Formula, Method, Remark, Result
Si(CH3)3(N(CH3)2)* decomposition to Si(CH3)3* and N(CH3)2* over Mo(110), rev-vdW-DF2, "this method missed its lab check; a lower path, on which other bonds change too, may exist; only an estimate, as no saddle converged", activation barrier from the adsorbed reactant 0.93 eV; energy of the transition state relative to the gas-phase reactant -0.18 eV
decomposition of SiClF2* into SiClF* and F* over Ni/Si-terminated NiSi(010) (lattice constants ordered b < a < c), rev-vdW-DF2, this method missed its lab check, activation barrier from the adsorbed reactant 0.39 eV
CHCH2CHC(ads) → CCH2CHC(ads) + H(ads) on the Ru(0001) surface, optB88-vdW//rev-vdW-DF2, the same calculation in rev-vdW-DF2 missed its lab check, activation barrier from the adsorbed reactant 0.25 eV
"loss of one Cl atom from adsorbed AlClI to the surface, forming AlI* and Cl*, on Al-terminated Al3Ta(110)", rev-vdW-DF2, this method missed its lab check, activation barrier from the adsorbed reactant 0.49 eV
Ta(HBr)NBr* decomposition to TaNBr* and HBr* over the N-terminated (10-11) facet of epsilon-TaN, optB88-vdW//rev-vdW-DF2, the same calculation in rev-vdW-DF2 missed its lab check, activation barrier from the adsorbed reactant 0.27 eV
dissociation of adsorbed AlI3 into adsorbed AlI2 and I on the Al/Sc-terminated Al3Sc(111) surface, rev-vdW-DF2, this method missed its lab check, activation barrier from the adsorbed reactant 0.19 eV; energy of the transition state relative to the gas-phase reactant -2.34 eV
the reaction CH2CN* → CHCN* + H* on W(110), optB88-vdW//rev-vdW-DF2, the same calculation in rev-vdW-DF2 missed its lab check, activation barrier from the adsorbed reactant 0.89 eV
RhH(PF3)2(ads) → Rh(PF3)2(ads) + H(ads) on the Rh(111) surface, optB88-vdW//rev-vdW-DF2, the same calculation in rev-vdW-DF2 missed its lab check; a bond is so stretched that an adsorbate may be little more than its pieces; a ligand is bound by another atom than usual, activation barrier from the adsorbed reactant 0.15 eV
"loss of one I atom from adsorbed SiF2I to the surface, forming SiF2* and I*, on Si-terminated TaSi2(10-12)", RPBE//rev-vdW-DF2, -, activation barrier from the adsorbed reactant 0.15 eV
dissociation of adsorbed AlH(CH3)2Cl into adsorbed AlH(CH3)2 and Cl on the Al/Ir-terminated IrAl(110) surface, RPBE//rev-vdW-DF2, a bond is so stretched that an adsorbate may be little more than its pieces, activation barrier from the adsorbed reactant 0.39 eV
"cleavage of fluorine from surface-bound MoF6, with MoF5 and F both staying adsorbed, on tetragonal MoSi2(112) terminated by silicon", optB88-vdW//rev-vdW-DF2, the same calculation in rev-vdW-DF2 missed its lab check; the saddle is mainly another motion than the bond's breaking, activation barrier from the adsorbed reactant 0.35 eV; energy of the transition state relative to the gas-phase reactant -2.34 eV
the reaction CHC(O)O* → CHCO* + O* on Cu(111), RPBE//rev-vdW-DF2, -, activation barrier from the adsorbed reactant 0.43 eV